DFT results

HSE06 on r²SCAN geometries predicts that InGaZnO4 (R3m) with Sb on 11.1% of the Ga sites (1.4×10²¹ cm⁻³) (crystal with Ga and Zn in separate layers, periodic array of neutral dopants, at the undoped r2SCAN lattice, no spin-orbit coupling) (remark: not checked against measurements; one dopant per cell can't show mixed charge states) has a number of free carriers per dopant in the host's bands of 0.00.
TASK on r²SCAN geometries predicts that Al-doped InGaZnO4 (R3m, 11.1% of Ga sites substituted, 1.4×10²¹ cm⁻³) (Ga and Zn ordered into separate layers, periodic impurities in the neutral charge state, lattice vectors from r2SCAN before doping, SOC off) (remark: not checked against measurements) has a number of free carriers per dopant in the host's bands of 0.00.
TASK on r²SCAN geometries gives Ge-substituted 3C-SiC (F-43m) at a doping level of 3.0×10²¹ atoms/cm³ (6.25% of Si lattice positions) (neutral dopants in a periodic supercell, undoped r2SCAN lattice parameters, without SOC) (remark: not checked against measurements) a number of free carriers per dopant in the host's bands of 0.00.
LAK on r²SCAN geometries gives the 4H polytype of SiC (P6₃mc) with tin substituted for 6.25% of its silicon atoms (3.0×10²¹ dopants per cm³) (r2SCAN cell dimensions of the dopant-free crystal, periodic neutral dopants, h site 4-fold coordinated by C, local point group 3m, spin-orbit effects excluded) (remark: not checked against measurements; another form is close in energy, and other methods may prefer it) a number of free carriers per dopant in the host's bands of 0.00.
LAK on r²SCAN geometries gives the F-43m SiGe host with tin incorporated at 3.12% of the germanium lattice positions (7.3×10²⁰ cm⁻³) (ordered alloy supercell, periodic charge-neutral doping, pristine r2SCAN lattice constants, SOC not included) (remark: not checked against measurements) a number of free carriers per dopant in the host's bands of 0.00.
TASK on r²SCAN geometries gives heavily tin-doped ZnO (P63mc, 6.25% of the zinc replaced, 2.6×10²¹ dopant atoms/cm³) (neutral dopants in a periodic supercell, undoped r2SCAN lattice parameters, without SOC) (remark: not checked against measurements; one dopant per cell can't show mixed charge states) a number of free carriers per dopant in the host's bands of 0.00.
LAK on r²SCAN geometries predicts that heavily magnesium-doped ZnO (P63mc, 2.78% of the zinc replaced, 1.2×10²¹ dopant atoms/cm³) (neutral dopants in a periodic supercell, undoped r2SCAN lattice parameters, without SOC) (remark: not checked against measurements) has a number of free carriers per dopant in the host's bands of 0.00.
LAK on r²SCAN geometries gives diamond-cubic Ge (Fd-3m) with 3.12% of its atoms replaced by Pb (1.4×10²¹ cm⁻³) (periodically doped with neutral impurities, r2SCAN cell parameters from before doping, excluding SOC, CB edge read at the L point) (remark: not checked against measurements) a number of free carriers per dopant in the host's bands of 0.00.
r²SCAN predicts that the 4H polytype of SiC (P6₃mc) with germanium substituted for 2.78% of its carbon atoms (1.3×10²¹ dopants per cm³) (dopants: neutral and periodic, site: quasi-cubic, neighbors: 4 Si, lattice: undoped r2SCAN, site symmetry: 3m, SOC: off) (remark: not checked against measurements; another form is close in energy, and other methods may prefer it) has a number of free carriers per dopant in the host's bands of 0.00.
r²SCAN predicts that Sn-substituted 3C-SiC (F-43m) at a doping level of 1.5×10²¹ atoms/cm³ (3.12% of Si lattice positions) (neutral dopants in a periodic supercell, undoped r2SCAN lattice parameters, without SOC) (remark: not checked against measurements) has a number of free carriers per dopant in the host's bands of 0.00.
r²SCAN predicts that heavily cadmium-doped ZnO (P63mc, 6.25% of the zinc replaced, 2.6×10²¹ dopant atoms/cm³) (neutral dopants in a periodic supercell, undoped r2SCAN lattice parameters, without SOC) (remark: not checked against measurements) has a number of free carriers per dopant in the host's bands of 0.00.
HSE06 on r²SCAN geometries gives SnO2:S (P42/mnm, 3.12% of the O sublattice, [S] = 1.7×10²¹ cm⁻³) (periodic array of neutral dopants, at the undoped r2SCAN lattice, site symmetry m, no spin-orbit coupling) (remark: not checked against measurements; another form is close in energy, and other methods may prefer it) a number of free carriers per dopant in the host's bands of 0.00.
r²SCAN gives crystalline InGaZnO4 (R3m) containing 4.9×10²⁰ cm⁻³ of substitutional Al on 4% of the In positions (Ga and Zn ordered into separate layers, periodic impurities in the neutral charge state, lattice vectors from r2SCAN before doping, SOC off) (remark: not checked against measurements) a number of free carriers per dopant in the host's bands of 0.00.
LAK on r²SCAN geometries predicts that S-doped InGaZnO4 (R3m, 6.25% of O sites substituted, 3.1×10²¹ cm⁻³) (crystal with Ga and Zn in separate layers, periodic array of neutral dopants, site beside 1 Ga and 3 Zn, at the undoped r2SCAN lattice, site symmetry 3m, no spin-orbit coupling) (remark: not checked against measurements; another form is close in energy, and other methods may prefer it) has a number of free carriers per dopant in the host's bands of 0.00.
LAK on r²SCAN geometries predicts that P6_3mc GaN with a substitutional Si_N concentration of 6.1×10²⁰ cm⁻³ (1.39% of N sites) (neutral dopants in a periodic supercell, undoped r2SCAN lattice parameters, without SOC) (remark: not checked against measurements; one dopant per cell can't show mixed charge states) has a number of free carriers per dopant in the host's bands of 0.00.
r²SCAN predicts that heavily germanium-doped GaN (P63mc, 2.78% of the nitrogen replaced, 1.2×10²¹ dopant atoms/cm³) (neutral dopants in a periodic supercell, undoped r2SCAN lattice parameters, without SOC) (remark: not checked against measurements; one dopant per cell can't show mixed charge states) has a number of free carriers per dopant in the host's bands of 0.00.
TASK on r²SCAN geometries gives Si3Ge (P-4m2) with Sn on 6.25% of the Ge sites (7.5×10²⁰ cm⁻³) (ordered alloy, periodic array of neutral dopants, at the undoped r2SCAN lattice, no spin-orbit coupling) (remark: not checked against measurements) a number of free carriers per dopant in the host's bands of 0.00.
LAK on r²SCAN geometries gives Ga-doped InAs (F-43m, 6.25% of In sites substituted, 1.1×10²¹ cm⁻³) (ordered neutral dopants, r2SCAN+rVV10 lattice parameters of the pristine host, spin-orbit coupling neglected) (remark: not checked against measurements) a number of free carriers per dopant in the host's bands of 0.00.
r²SCAN predicts that B-doped InGaZnO4 (R3m, 25% of In sites substituted, 3.1×10²¹ cm⁻³) (Ga and Zn ordered into separate layers, periodic C_1h impurity centers in the neutral charge state, lattice vectors from r2SCAN before doping, SOC off) (remark: not checked against measurements; the host is distorted throughout the cell) has a number of free carriers per dopant in the host's bands of 0.00.
HSE06 on r²SCAN geometries predicts that β-Ga2O3 (C2/m) with Nb on 8.33% of the Ga sites (3.2×10²¹ cm⁻³) (periodic array of neutral dopants, site beside 6 O, at the undoped r2SCAN lattice, site symmetry m, no spin-orbit coupling) (remark: not checked against measurements; one dopant per cell can't show mixed charge states) has a number of free carriers per dopant in the host's bands of 0.00.
TASK on r²SCAN geometries gives Ge-doped 3C-SiC (F-43m, 7.6×10²⁰ cm⁻³, 1.56% of Si sites substituted) (neutral dopants in a periodic supercell, undoped r2SCAN lattice parameters, without SOC) (remark: not checked against measurements) a number of free carriers per dopant in the host's bands of 0.00.
LAK on r²SCAN geometries predicts that Y-doped InAs (F-43m, 6.25% of In sites substituted, 1.1×10²¹ cm⁻³) (ordered neutral dopants, r2SCAN+rVV10 lattice parameters of the pristine host, spin-orbit coupling neglected) (remark: not checked against measurements) has a number of free carriers per dopant in the host's bands of 0.00.
TASK on r²SCAN geometries predicts that InGaZnO4 (R3m) with Tl on 6.25% of the In sites (7.7×10²⁰ cm⁻³) (crystal with Ga and Zn in separate layers, periodic array of neutral dopants, at the undoped r2SCAN lattice, no spin-orbit coupling) (remark: not checked against measurements) has a number of free carriers per dopant in the host's bands of 0.00.
HSE06 on r²SCAN geometries predicts that Sn-doped 3C-SiC (F-43m, 7.6×10²⁰ cm⁻³, 1.56% of Si sites substituted) (neutral dopants in a periodic supercell, undoped r2SCAN lattice parameters, without SOC) (remark: not checked against measurements) has a number of free carriers per dopant in the host's bands of 0.00, a calculated band gap of the undoped host of 2.223 eV and a calculated gap between the doped cell's filled and empty bands (at the sampled k-points) of 2.217 eV.
LAK on r²SCAN geometries gives Sn-doped Ge (Fd-3m, 6.8×10²⁰ cm⁻³, 1.56 at.% substitutional Sn) (periodically doped with neutral impurities, r2SCAN cell parameters from before doping, excluding SOC, CB edge read at the L point) (remark: not checked against measurements) a number of free carriers per dopant in the host's bands of 0.00.
LAK on r²SCAN geometries predicts that C2/m β-Ga2O3 with 4.17% Mo-for-Ga substitution (1.6×10²¹ dopants per cm³) (neutral impurity under periodic boundary conditions, site surrounded by 6 O, cell held at the undoped r2SCAN lattice, without spin-orbit coupling) (remark: not checked against measurements; one dopant per cell can't show mixed charge states) has a number of free carriers per dopant in the host's bands of 0.00.
TASK on r²SCAN geometries gives Si (Fd-3m) with C on 0.781% of the Si sites (3.9×10²⁰ cm⁻³) (periodic array of neutral dopants, at the undoped r2SCAN lattice, no spin-orbit coupling) (remark: not checked against measurements) a number of free carriers per dopant in the host's bands of 0.00.
TASK on r²SCAN geometries predicts that Sn-doped Si (Fd-3m, 2.3×10²⁰ cm⁻³, 0.463 at.% substitutional Sn) (neutral dopants in a periodic supercell, undoped r2SCAN lattice parameters, without SOC) (remark: not checked against measurements) has a number of free carriers per dopant in the host's bands of 0.00.
LAK on r²SCAN geometries gives SnO2 (P42/mnm) with Pb on 4.17% of the Sn sites (1.1×10²¹ cm⁻³) (periodic array of neutral dopants, at the undoped r2SCAN lattice, no spin-orbit coupling) (remark: not checked against measurements) a number of free carriers per dopant in the host's bands of 0.00.
TASK on r²SCAN geometries predicts that InAs (F-43m) with Tl on 3.12% of the In sites (5.6×10²⁰ cm⁻³) (periodic array of neutral dopants, at the undoped r2SCAN+rVV10 lattice, no spin-orbit coupling) (remark: not checked against measurements) has a number of free carriers per dopant in the host's bands of 0.00.